First-principles data

With r2SCAN+rVV10, we obtain for tetragonal FrLiS in P4/nmm a conduction-band effective mass of 0.41 mₑ.